First-principles data

ZrPbO$_{2}$Se (P4/mmm, #123), pressurized to 12 GPa by r2SCAN -> directional harmonic mean hole mass ⟨1/m$_{h}$*⟩⁻¹ 0.165 m_0
AuCs (Pm$\bar{3}$m, #221) by PBEsol -> directional harmonic mean hole mass ⟨1/m$_{h}$*⟩⁻¹ 0.106 m_0
ordered Sc$_{0.5}$Al$_{0.5}$N (Pna2$_{1}$, #33), (100) in-plane biaxial strain of -2.25% by r2SCAN -> directional harmonic mean hole mass ⟨1/m$_{h}$*⟩⁻¹ 1.095 m_0, ΔE vs. the undeformed cell 7.628 meV atom⁻¹, mean in-plane stress σ$_{∥}$ (positive = tensile) -4.418 GPa
ZnSiO$_{3}$ (C2/m, #12) by vdW-DF (remark: doubtful) -> directional harmonic mean hole mass ⟨1/m$_{h}$*⟩⁻¹ 3.008 m_0